Simulation summary

- HfSi2 in Cmcm, V_Si-N_i pair, vacancy on the 4c Si site whose nearest neighbor is Si at 2.58 Å, in a hole beside the vacant site: r2SCAN + defect scattering theory (remark: not checked against measurements) direction-averaged residual resistivity per atomic percent in the dilute limit 75.0 μΩ cm per at.%, a-axis residual resistivity per atomic percent in the dilute limit 67.3 μΩ cm per at.%, specific residual resistivity along the b axis (dilute limit) 130 μΩ cm per at.%, dilute-limit defect resistivity per at.% for current along c 27.8 μΩ cm per at.%
- Al6Re in Cmcm, V_Al-N_i pair, vacancy on the 8e Al site, in a hole beside the vacant site: PBEsol + defect scattering theory (remark: not checked against measurements; only the initial slope, as a whole at.% may add far less; another form may be the real one) direction-averaged residual resistivity per atomic percent in the dilute limit 93.3 μΩ cm per at.%
- Al2La in Fd-3m, V_La-O_i pair: r2SCAN + defect scattering theory (remark: not checked against measurements) dρ_0/dc (c → 0) 45.3 μΩ cm per at.%